| crystal | space group | case | method | remark | result |
|---|---|---|---|---|---|
| cubic scandia | - | N incorporated on the O sublattice (NO), net magnetization 1 μB (q = +2), 0 μB (q = +1) | HSE06 | such values missed their lab check | Franck–Condon relaxation energy in charge state +2 after a vertical transition from charge state +1 1.35 eV; S$_{HR}$ in charge state +2, from the geometry of charge state +1 22; effective vibrational quantum ħΩ at charge +2 along the generalized coordinate Q between charge states +2 and +1 58 meV; Franck–Condon relaxation energy in charge state +1 after a vertical transition from charge state +2 1.32 eV; S$_{HR}$ in charge state +1, from the geometry of charge state +2 23; effective vibrational quantum ħΩ at charge +1 along the generalized coordinate Q between charge states +2 and +1 53 meV |
| hafnium monocarbide | Fm$\bar{3}$m | (111) surface plane, step-cut slab, t = 16.1 Å, 2D cell parameters 6.56 Å, 6.56 Å and 60°, on one side, Hf at 1.81 Å inward of the atom nearest the vacuum | r²SCAN | r2SCAN probably overstates the clean faces' magnetism; may depend on the slab's thickness | net Bader charge 1.70 e; closest Hf-C contact 2.168 Å; local magnetic moment 0.26 μB |
| a-GaZnO (Ga:Zn = 1:5) | - | Ga atom (bonded to 4 O; 3.60 Å from the defect) at an O vacancy holding two H (charge +2; as one H on metal and a hydroxyl; the missing O was bonded to 2 Ga and 1 Zn; nearest metals Ga at 1.7 Å, Zn at 2.0 Å, Ga at 2.9 Å, Zn at 3.0 Å and Ga at 3.3 Å) | HSE06 on r²SCAN geometries | such values missed their lab check; a learned potential made the glass | nuclear quadrupole coupling constant C_Q of ⁷¹Ga -11.0 MHz |
| zinc-blende GaAs | F-43m | interstitial Ru, net spin 0 μB at charge +2 and 1 μB at charge +1 | HISS + one-dimensional multiphonon theory with HSE06 coupling | other routes probably dominate; such values missed their lab check badly, and real capture can be far faster | direct nonradiative multiphonon hole capture cross section at T = 300 K, initial charge state +1 6.6e-19 cm² |
| cyclo[CCHCHCHCHCH]* → CHCHCHCHCHC* on the Al/Ru-terminated (110) surface of RuAl | - | - | r²SCAN+rVV10//rev-vdW-DF2 | the same calculation in rev-vdW-DF2 missed its lab check; the slab's lower magnetic state isn't used | forward barrier E$_{a}$,fwd, referenced to the adsorbed reactant 0.48 eV |
| gaseous OsO2Cl2 | - | name: dichlorodioxoosmium | binary-encounter-Bethe (BEB) theory on G0W0 levels//ωB97X-D3(BJ) | not checked against measurements | peak value of the total electron ionisation cross-section Q$_{ion}$ 14.2 Å²; electron energy at the peak of the ionisation cross section 80 eV |
| an N vacancy with added O near the interface of Si2N2O on Si(001) | - | 0.2 Å into the Si from interface 1 | HISS | one site in one model; the defect moves or rebonds away from this site; not checked against measurements | energy of the passivation reaction with respect to free O$_{2}$ molecules, for a Fermi level at the center of the Si bandgap (negative values exothermic) -5.48 eV; passivation energy E$_{pass}$ (H$_{2}$O in, H$_{2}$ out, negative = exothermic) at midgap Fermi level of Si -2.72 eV |
| unmodified α-Al$_{2}$O$_{3}$(0001) surface | - | etch step SF6(g) → 3 F (each on 1 Al) + SF3 (near the surface, with no covalent bond to it), where the SF3 is held as a cation (SF6 breaking its S-F bond), 1.37 nm^2 surface supercell | transition-state theory on RPBE//r²SCAN+rVV10 | not checked against measurements; a spin crossing wasn't calculated; the saddle may be that of another motion | log10 of the rate of passing over the activation barrier in s⁻¹ per available site, gas reactant at 1 Torr, 25 °C -1.5; log10 of the rate of passing over the activation barrier in s⁻¹ per available site, gas reactant at 1 Torr, 250 °C 0.9; log10 of the rate of passing over the activation barrier in s⁻¹ per available site, gas reactant at 1 Torr, 600 °C 2.4 |
| the reaction BH3* → BH2* + H* on Ru(0001) precovered with 23.6 B per nm² | - | 1.02 nm² cell | optB88-vdW//rev-vdW-DF2 | the same calculation in rev-vdW-DF2 missed its lab check on clean surfaces' barriers; the surface itself rearranges; the layer rearranges into a lower form than its reference; the layer has a lower arrangement that the search missed; the saddle has no imaginary mode on a rigid slab; counts from the reactant's rearranged layer; the top may be too high, as its layer is in a higher form than the reactant's; the search may have missed a lower arrangement of the layer | forward barrier E$_{a}$,fwd, referenced to the adsorbed reactant 0.28 eV |
| m-zirconium dioxide | - | Ru incorporated on the Zr sublattice (RuZr), charge +1, spin 3/2, about C1 symmetry, nucleus: Zr with 7 O at 2.05 to 2.33 Å, 3.37 Å from the atom with the most spin | r²SCAN on HSE06 geometries | not checked against measurements | ⁹¹Zr quadrupole coupling constant C$_{Q}$ -29.3 MHz |
| hafnium orthosilicate | I4$_{1}$/amd | P-P pair (PSi–PSi), charge +1, spin 1/2, about C1 symmetry, nucleus: P with 4 O at 1.54 Å, part of the defect, 3.47 Å from the atom with the most spin | PBEsol on HSE06 geometries | this charge is never the stable one; the isotropic part lacks core polarization; in a test radical the isotropic part was over 25% off the all-electron value | isotropic hfcc a(³¹P) -1.18 MHz; b(³¹P) (A∥ = a + 2b) 0.79 MHz |
| the product complex of the gas-phase silylation Sc(N(CH3)2)3 + SiH4 → Sc(N(CH3)2)2(SiH3) + HN(CH3)2 | - | singlet | ωB97X-D3(BJ) | - | scandium–nitrogen distance for the bond that the reaction cleaves 2.28 Å; Sc-N MBO (bond broken on reaction) 0.37; hydrogen–silicon distance for the bond that the reaction cleaves 3.44 Å; H-Si MBO (bond broken on reaction) 0.00; scandium–silicon distance for the bond that the reaction forms 2.77 Å; bond order (Mayer) of the Sc–Si bond formed on going from reactants to products 0.80 |
| gas-phase reaction Ru(C2H5)Cp(CO)2 + HOSiH2OSiH2OH → Ru(OSiH2OSiH2OH)Cp(CO)2 + C2H6 | - | path: proton relay through the neighboring OH; second reactant: a molecular model of a pair of neighbouring silanols; surface modeled: silica | PBE0-D3(BJ) on a saddle from the learned potential OrbMol-v2 | not checked against measurements; DFT didn't confirm this saddle; the direct proton transfer may be lower | electronic energy of the transition state for step 2 of 2 on the singlet pathway relative to the separated reactants 142.0 kJ mol⁻¹ |
| protonolysis reaction Hf(CH$_{3}$O)$_{2}$(NH$_{2}$)$_{2}$(g) + NH$_{3}$(g) → Hf(CH$_{3}$O)(NH$_{2}$)$_{3}$(g) + CH$_{3}$OH(g) | - | - | ωB97X-D3(BJ) | - | Hf-N distance (new bond, first product) 2.05 Å; Hf–N Mayer bond order in the first product (new bond) 1.07; Hirshfeld charge of Hf in the first product 0.80 e; length of the new hydrogen–oxygen bond in the second reaction product 0.96 Å; Mayer bond order between the newly bonded H and O atoms in the second product 0.98 |
| Ti(CH$_{3}$)Cl$_{3}$(ads) → TiCl$_{3}$(ads) + CH$_{3}$(ads) on Si-terminated TiSi$_{2}$(111) (C54 phase) precovered with 5.9×10¹⁴ I atoms/cm² | - | cell cross-section 1.36 nm^2 | r²SCAN+rVV10//rev-vdW-DF2 | the same calculation in rev-vdW-DF2 missed its lab check on clean surfaces' barriers; an adsorbed state may be short-lived; the layer has a lower arrangement that the search missed; only an estimate, as no saddle converged | forward barrier E$_{a}$,fwd, referenced to the adsorbed reactant 0.48 eV |
| F-doped amorphous Ga-Zn-O (one F_O, Ga:Zn = 1:1) | - | at the oxygen site bound to gallium at 1.85 and 1.89 Å and to zinc at 2.12 and 2.25 Å prior to defect formation | HISS | a learned potential made the glass; not checked against measurements; one site in one model | Fermi level, counted upwards from the conduction band minimum, at which the ion takes two electrons and parts into a neutral O vacancy and a distant ion (charge +1) -0.07 eV |